{"formula": "Ta2AgAl intermetallic", "sg": "Pmmm", "xc": "PET-OMat-S (machine-learned potential)", "formation energy per atom [eV atom⁻¹]": 0.0}
{"formula": "B2NP", "sg": "P3m1", "xc": "DFT-LDA", "bulk modulus K [GPa]": 230}
{"formula": "Lu2TaNbO8", "sg": "P2", "xc": "DFT (PBEsol)", "volume per atom [Å3/atom]": 12}
{"formula": "tungsten hafnium telluride WHfTe4", "case": "free-standing 2D crystal, at the lattice parameters of WMoTe4", "xc": "DFT-LDA", "theoretical bandgap [eV]": 0.0}
{"formula": "Pb2Bi2Se5", "sg": "P-3m1", "xc": "rev-vdW-DF2", "remark": "without LO-TO splitting", "top zone-centre optical mode [cm-1]": 165}
{"formula": "barium chromium antimonide BaCrSb2", "sg": "I4/mmm", "case": "at 3 GPa", "xc": "CHGNet 0.3.0 (machine-learned potential)", "volume per atom [Å3/atom]": 28}
{"formula": "cubic rubidium hexaiodoplatinate", "case": "+3% equibiaxial strain in (001), other strain components zero", "xc": "PET-MAD-S 1.6+D3(BJ) (machine-learned potential)", "remark": "without LO-TO splitting", "top zone-centre optical mode [cm-1]": 182}
{"formula": "indium aluminum oxide InAlO3", "sg": "R3m", "xc": "DFT (PBEsol)", "remark": "doubtful: it includes the strain energy of another functional's geometry", "formation energy per atom [eV atom⁻¹]": -2.3}
{"formula": "AgHg2GaO4", "sg": "P2/m", "xc": "DFT (PBEsol)", "theoretical bandgap [eV]": 0.0}
{"formula": "LiCO2", "sg": "P2_1/c", "xc": "HSE06@PBE", "theoretical bandgap [eV]": 5.1}
{"formula": "VN", "sg": "P63mc", "xc": "DFT (PBEsol)", "ρ_calc [g/cc]": 5.191, "mean nearest-neighbor separation [Å]": 1.851, "lattice constant a [Å]": 2.968, "unit-cell parameter c [Å]": 5.446, "minimum pair distance r_min around V sites [Å]": 1.851, "lab value": "VN (rock-salt (B1), Fm-3m): density 6.13 g/cm³ (theoretical density from lattice constant)"}
{"formula": "Na4NCl", "sg": "P-6m2", "xc": "DFT (PBE)", "lowest optical-branch frequency at the BZ center (negative for an imaginary mode) [cm-1]": -132.4}